Calculated properties

cubic yttrium oxide (Ia$\bar{3}$, No. 206), pair made of an Y vacancy and Hf replacing Y, charge -1, spin 1/2, on the Y site with 6 O at a mean 2.28 Å and the Y site with 6 O at a mean 2.28 Å, about C1 symmetry, nucleus: Y with 6 O at 2.23 to 2.32 Å, 2.3 Å from the atom with the most spin by HSE06 (remark: this charge is never the stable one; the isotropic part lacks core polarization) => isotropic ⁸⁹Y hyperfine coupling a 6.50 MHz, axial ⁸⁹Y hyperfine coupling b (A∥ = a + 2b) -0.43 MHz